| crystal | space group | system | functional | remark | result |
|---|---|---|---|---|---|
| RhTeCl | No. 12 | - | HSEsol | doubtful | m_e* 0.45 mₑ |
| In3Ga4P7 | No. 160 | neutral Ga-on-P antisite defect (site 7 of 7), cell size N_atoms = 42 | DFT (r2SCAN) | - | average nearest-neighbor outward relaxation at the defect site 0.043 Å; largest host-atom relaxation distance 0.070 Å |
| ScTi2PtN | I4/mcm | - | PET-OMAD-S (machine-learned potential) | - | K_0 176 GPa |
| PdAl | P213 | Ag substituting for Pd, 1 in 16 | DFT (r2SCAN) | doubtful | ΔE_sub 1.45 eV |